DFT results

1. near-interface V_O–F defect in an a-HfO2/ML WS2 stack, 1.1 Å into the amorphous HfO2 from interface 1: HISS (remark: one site in one model; shallow levels aren't counted) stable net charge for a Fermi energy anywhere between the band edges of the WS2 monolayer 1 e